Simulation summary

According to PBEsol, a single adatom of Cu on Mo(110) with one quarter of its top-layer sites taken by Pb (remark: the same calculation in r2SCAN+rVV10 missed its lab check on metal adatoms; the added element's arrangement is assumed) has an energy of adsorption from the free atom (negative for stable adsorption) of -3.446 eV.
At the r2SCAN+rVV10 level, a single Ru adatom on Ru(0001) with Si in a quarter of its top layer (remark: this method missed its lab check on metal adatoms; the slab's magnetism may be an artefact; the added element's arrangement is assumed) shows an energy of adsorption from the free atom (negative for stable adsorption) of -5.323 eV.
According to RPBE, a lone S ad-atom on Cu(111) (remark: not checked against measurements) has an energy of adsorption from the free atom (negative for stable adsorption) of -3.938 eV.
At the r2SCAN+rVV10 level, a single zinc adatom on a bare TiN(100) surface (remark: this method missed its lab check on metal adatoms; the program warned about an electronic state) shows an energy of adsorption from the free atom (negative for stable adsorption) of -0.450 eV.